| Compound | Space group | Case | Theory | Remark | Result |
|---|---|---|---|---|---|
| CH₃CH₂OH(ads) on Rh(111) (1.9 CH3C5H4/nm² preadsorbed) | - | supercell area of 1.57 nm² | rev-vdW-DF2 | - | d_max(C-H) within the adsorbate 1.11 Å; C–C bond distance in the adsorbate 1.51 Å; intramolecular C–O bond length of the adsorbed species 1.45 Å; intramolecular O–H bond length of the adsorbed species 0.99 Å |
| Pt | Fm-3m | Ta on Pt's site at the 1/2⟨110⟩ 60° dislocation, Burgers vector 1/2⟨110⟩, line along ⟨110⟩, glide plane (111), one defect per 8.3 Å of line | PBEsol | - | d_NN(Ta) at the dislocation core 2.67 Å; Löwdin charge on Ta at the dislocation core 0.24 e; distance of the lowest-energy site from the dislocation core centre 4.8 Å; excess Voronoi volume of the lowest-energy site, evaluated in the undecorated dislocation core 2.7 % |
| Ir(111), with a quarter layer of O in fcc hollows (2×2) | - | F atom (bonded to S; F-S 1.57 Å; one of 2 alike) of intact adsorbed SF4, coverage 0.98 per nm² | PBEsol ΔSCF on r²SCAN+rVV10 geometries | not checked against measurements; at best metastable, as a reacted form is lower | ΔE_B(F 1s) + Φ(adsorbate-free surface), relative to gaseous SF₄ F bonded to S at 1.56 Å -3.09 eV |
| monoclinic HfO₂ | P2₁/c, No. 14 | La incorporated on the Hf sublattice complexed with an interstitial Cu atom, charge +1, spin 1/2, about C1 symmetry, nucleus: O with 1 Cu at 1.91 Å, 2 Hf at 2.06 to 2.17 Å and 1 La at 2.34 Å, 1.91 Å from the atom with the most spin | HSE06 | - | p-orbital spin population in the atom's PAW sphere 0.074 electrons |
| lone tungsten atom on a free-standing one-layer 1T-TiS₂ membrane with one missing S atom in the top face | - | - | HSE06+rVV10 on r²SCAN+rVV10 geometries | not checked against measurements; a lower path may be missing; assumes that the spin changes freely; at its deepest site the atom has taken the place of one Ti, which it pushed off | penetration barrier through the sheet from the most stable site 2.12 eV |
| β-Si₃N₄(10-10) surface terminated with 4.5 NH₂ and 4.5 NH per nm² | - | band of the Si-N stretch of NH bonded to Hf and Si (one mode per cell) at the reacting site after the step N-H* + Hf(NMe2)4 → N-Hf(NMe2)3* + HNMe2, 1.3 nm² surface cell | r²SCAN+rVV10 | such values missed their lab check in r2SCAN+rVV10; the product may have lower forms | harmonic vibrational frequency 900 cm-1 |
| cubic Y₂O₃ | - | Al incorporated on the Y sublattice, charge +2, C2 symmetry, local vibrational mode: the highest of 2, mainly a stretch of O-Al | r2SCAN | its lab check passed, but had no case like this; may lie within the host's longitudinal optical band | harmonic frequency 648 cm-1; harmonic LVM frequency with one ¹⁶O located 1.82 Å from the defect Al replaced by ¹⁸O 630 cm-1 |
| Nb4N3 | I4/mmm | dissolved Cr, rich limits set by the pure elements or spontaneous vacancies, ignoring other compounds | r2SCAN | not checked against measurements | equilibrium interstitial diffusion activation energy Q in the Nb-rich limit, measured from its lowest-energy site 6.72 eV; equilibrium interstitial diffusion activation energy Q in the N-rich limit, measured from its lowest-energy site 8.34 eV |
| reaction in which H₂O₂ keeps its own O–O bond while splitting the Ti–O bond of Ti(OH)₃–OSi(OH)₃ (a cluster model of titanium silicate) in water | - | 1 M etchant, 3 more waters treated explicitly, bond from the metal to the incoming group forms first | ωB97M-V/C-PCM//B3LYP-D4 | this method missed its lab check; includes the metal's uptake of water; the metal may hold too few waters; forms with a further bridge, which can be much lower, were left out | relative Gibbs energy of IM3 (bond unbroken, new non-aqua ligand on the metal center, separated reactants = 0, 25 °C) -45.4 kJ/mol; free energy of the H-transfer transition state TS4 relative to the isolated reactants at 25 °C 3.4 kJ/mol; fourth-intermediate Gibbs energy measured from the separated reactants, with the bond whole and a new group other than water on the metal, 25 °C -13.2 kJ/mol; ΔG of TS5 (Ti–O cleavage) vs. separated reactants at 25 °C -7.4 kJ/mol; ΔG(separated reactants → product complex) at 25 °C -13.1 kJ/mol |
| 2H-WSe2 (P63/mmc) with C on 2.08% of the Se sites (6.7×10²⁰ cm⁻³) | - | bulk layered crystal, periodic array of neutral dopants, at the undoped r2SCAN+rVV10 lattice, no spin-orbit coupling | LAK on r²SCAN+rVV10 geometries | not checked against measurements | energy of the conduction-band valley at fractional position 0.25 along the K→H line relative to the conduction-band minimum, undoped host 0.263 eV; doping-induced change in the energy of the electron valley at 0.25 along the K→H line above the conduction band edge -0.100 eV; E_VBM − E_v(K) in the undoped host 0.222 eV |
| a-In₂O₃ | - | O atom (neighbours In at 2.10 Å (which has 5 O), In at 2.16 Å (6 O), In at 2.19 Å (6 O)), defect-free quenched model 2 in its rearranged, lower-energy state, convolved with a 1 eV broadening function, energy axis calibrated on the observed ZnO peak | r²SCAN with a full core hole | such values missed their lab check; a learned potential made the glass | O K-edge absorption onset at a cross section of 0.25 Mb 530.83 eV; E_centroid (O K-edge XAS, 528–548 eV) 538.09 eV; energy position of peak 1 of 2 in the O K-edge X-ray absorption near-edge structure 533.2 eV; O K-edge absorption peak energy (2nd of 2 peaks) 536.7 eV |
| alpha-Al2O3 | R-3c | Ca on Al's site next to Hf on Al's site, charge -1, spin 1/2, about C3 symmetry, nucleus: O with 3 Al at 1.83 to 1.97 Å and 1 Hf at 2.06 Å, 2.06 Å from the atom with the most spin, mean of 3 alike | PBEsol on HSE06 geometries | - | ¹⁷O A_iso 0.71 MHz; axial component of the ¹⁷O hyperfine tensor, (A∥ − A_iso)/2 -2.72 MHz; eQV_zz/h at the ¹⁷O nucleus 2.48 MHz; ∫(ρ↑ − ρ↓) dV over the atom's Voronoi cell 0.040 electrons |
| reaction NiCp(NO)(g) + HCHO(g) → Ni(s) + 5/2 C2H2(g) + CO(g) + H2(g) + NO(g) | - | - | RPBE//rev-vdW-DF2 | this method missed its lab check, putting depositions too far uphill | E_elec(products) − E_elec(reactants) 6.19 eV; ΔG at 200 °C with each gas at 1 bar 3.16 eV; ΔG at 300 °C with each gas at 1 bar 2.62 eV; ΔG at 400 °C with each gas at 1 bar 2.07 eV |
| the reaction AlH(acac)* → AlH* + acac* on Al-terminated NiAl(100) | - | acac: acetylacetonate | RPBE//rev-vdW-DF2 | this method puts whole depositions too far uphill | surface reaction energy ΔE, each adsorbate in its own cell -0.25 eV |
| vapor-phase conversion of TaCl₅ and Ga(CH₃)₃ into Ta(CH₃)Cl₄ and Ga(CH₃)₂Cl by exchange of ligands | - | - | r²SCAN-D4//ωB97X-D3(BJ) | not checked against measurements | 298 K enthalpy of the transition structure for elementary step 1 of 2 on the singlet PES relative to infinitely separated reactants -18.9 kJ/mol |
| bare m-WO₃(001) surface | - | recoil ejection of WO from the surface, E_recoil = 13.67 eV applied to WO as a whole along the outward surface normal, 5 W-O surface bonds, W 1.65 Å below the topmost atom, 1.08 nm² cell, 0 K, single trajectory, desorbing fragment = kicked atoms and any ligands dragged along, minus those lost | r²SCAN molecular dynamics | may be off, as the trajectory didn't conserve energy well | E_kin,n of the outgoing fragment at 179.51 fs 1.43 eV; E_kin,n of the outgoing fragment at 218.5 fs 1.74 eV; E_kin,n of the outgoing fragment at 260.5 fs 1.07 eV; E_kin,n of the outgoing fragment at 311.5 fs 1.14 eV; E_kin,n of the outgoing fragment at 356.5 fs 1.14 eV |
| Al | Fm-3m, No. 225 | defect pair of titanium and off-center fluorine, each replacing one aluminum atom,, 108-site supercell, pair separation 3.52 Å, lattice-site separation 3.99 Å, 2 common host neighbors, F coordinated by 3 Al | RPBE on rescaled r²SCAN geometries | the same calculation in r2SCAN missed its lab check on indium's pairs in Cu and Ag; may include binding to the vacancy beside F; the interaction reaches far, so further shells and periodic images may matter; may not be converged with the k-mesh | binding energy E_b (positive values indicate an attractive interaction) 0.087 eV |
| N vacancy with added S near the Al₂O₃/GaN(0001) interface | - | 1.5 Å into the GaN from its (0001) gallium-face interface with Al₂O₃ (interface 1) | r2SCAN | one site in one model; the defect moves or rebonds away from this site; includes a wider rearrangement of the stack; not checked against measurements | passivation reaction energy (negative if exothermic) exchanging atoms with orthorhombic S8 (Fermi level at mid-gap of GaN) -1.42 eV; passivation reaction energy (negative if exothermic) from H2S, releasing H2 (Fermi level at mid-gap of GaN) -1.13 eV |
| CCC adsorbed on the Al/Cu-terminated (001) surface of η2-CuAl, indexed with b < c < a | - | - | RPBE//rev-vdW-DF2 | the same calculation in rev-vdW-DF2 missed its lab check | ΔE_f [CH₄(g)/H₂(g) reference] 7.35 eV |
| AlTi | P4/mmm, No. 123 | L1₀, uniaxial tension along [100], other stresses relaxed | r2SCAN | run without spin, though a magnetic state lies lower at the highest stress; past the first instability in r2SCAN | deformation energy ΔE at 15% strain in tension 137.0 meV atom⁻¹; deformation energy ΔE at 17.5% strain in tension 176.5 meV atom⁻¹ |
| TaN | P-6m2, No. 187 | diffusion of interstitial Ar, Ar replacing N at rest, the N atom expelled, slowest in-plane direction of (001) | r²SCAN + harmonic transition-state theory | not checked against measurements; the small cell strains the interstitial, raising its energy; a lower, broken-up form of the interstitial isn't counted; the small cell strains the saddle, raising its energy; a lower path may have been missed; most of the impurity would be trapped at vacancies, so a measured diffusivity would be lower; reaching this path from the most stable site may cost more | common logarithm of the diffusion constant in m² s⁻¹ at 100 °C -50.8; common logarithm of the diffusion constant in m² s⁻¹ at 400 °C -31.2; common logarithm of the diffusion constant in m² s⁻¹ at 800 °C -22.1; Arrhenius activation energy E_a of diffusion at 400 °C 3.26 eV; common logarithm of the diffusion frequency factor D₀ in m²/s at 400 °C -6.8 |
| PH3 adsorbed on bare NiO(100) | - | coverage 0.73 per nm², intact | RPBE-D3//r²SCAN+rVV10 | not checked against measurements; no Hubbard U | binding energy to the surface (negative if bound) -0.83 eV |
| an O vacancy with 2 N in place of 2 O beside it near the interface of amorphous Al2O3 on amorphous InGa3Zn2O8 | - | 0.7 Å into the amorphous Al2O3 from interface 1 | HSE06 | one site in one model; the defect moves or rebonds away from this site | spin-only total magnetic moment of the supercell, charge state +6 0.00 μ_B |
| hydroxyl-terminated hexagonal La₂O₃(0001) with a surface OH density of 10.0 nm⁻² | - | surface O atom (bonded to H and La, and to Al of the adsorbate; 0.2 Å above the adsorbate-free surface's top heavy atom) beside the adsorbed product of the step O-H* + O-AlMe2* → (O)2AlMe* + CH4 (earlier: AlMe3 monomer binds at O-H and loses Me as CH4), coverage = 0.83/nm2 | PBEsol ΔSCF on r²SCAN+rVV10 geometries | its lab check passed, but had no case like this; one of several forms of this termination; the surface is metastable, as it has a lower form; the substrate's O line converged slowly; the product may have lower forms; a little less sure, as it converged slowly | ΔBE(O 1s) vs. the substrate peak 3.01 eV |